First-principles data

| Formula | Case | Functional | Remark | E_vac − E_CBM [eV] |
|---|---|---|---|---|
| Bi3SbSe6 | free-standing 2D crystal | r²SCAN | doubtful | 4.94 |
| BiLaOS2 | free-standing 2D crystal, +2% in-plane biaxial strain | RPBE | - | 4.37 |
| Se3TeW2 | free-standing 2D crystal | PBE0@PBE | doubtful | 3.20 |
| SSeZr | free-standing 2D crystal | GGA-PBEsol | doubtful | 5.19 |
| AgBiP2S6 | free-standing 2D crystal | HSE06+D3(BJ) | doubtful | 3.97 |
| MoTe4W | free-standing 2D crystal, +2.4% in-plane biaxial strain | revTPSS | - | 3.96 |
| SSeSn | free-standing 2D crystal | GGA-PBE | - | 5.25 |
| PbSn3O4 | sheet | GGA-PBEsol | doubtful | 2.15 |
| bismuth trisulfide | free-standing 2D crystal | PBE0@PBE | - | 4.90 |
| tungsten disulphide | free-standing 2D crystal, +1% in-plane biaxial strain | GGA-PBE | - | 4.06 |
| BiAsS3 | sheet, on the lattice of BiSbS3 | HSE06@PBE | - | 4.82 |
| Al5Ga3Se4Te4 | free-standing 2D crystal, -1.6% in-plane biaxial strain | HSE06@PBE | doubtful | 3.47 |
| tin monotelluride | free-standing 2D crystal, uniaxial ΔL/L0 = -0.75% along the in-plane direction orthogonal to a shortest lattice vector | GGA-PBE | doubtful: the k-points may have missed a band edge, or a crossing of bands | 3.44 |
| titanium dibromide | free-standing 2D crystal, uniaxial ε = +1.2% along the shortest lattice translation | r²SCAN+rVV10 | - | 4.29 |
| gallium(II) telluride | free-standing 2D crystal, +6% in-plane biaxial strain | WC | - | 4.54 |
| BiGaTe3 | free-standing 2D crystal, in the BiSbTe3 lattice | WC | doubtful | 4.39 |
| MoS2 | sheet, -1.6% biaxial strain in its plane | HSE | - | 3.82 |
| GeS2Sb2Te2 | free-standing 2D crystal | DFT-LDA | doubtful | 4.91 |
| SSbScSeTe | free-standing 2D crystal, +1% in-plane biaxial strain | DFT-LDA | doubtful | 5.02 |
| NbReS6W | free-standing 2D crystal, uniaxial ΔL/L0 = -0.5% along the in-plane direction orthogonal to a shortest lattice vector | HSE06@PBE | doubtful: the step to a band edge, which was taken from another method's bands, may not hold here | 4.08 |
| ScBiSe2Te | sheet | GGA-PBE | doubtful | 4.30 |
| PtSe4Zr | free-standing 2D crystal | GGA-PBEsol | - | 4.93 |
| Br3ClFeMg | free-standing 2D crystal, uniaxial ΔL/L0 = +4% along the in-plane direction orthogonal to a shortest lattice vector | r²SCAN | - | 5.15 |
| As2Te3 | sheet | RPBE+D3 | - | 4.11 |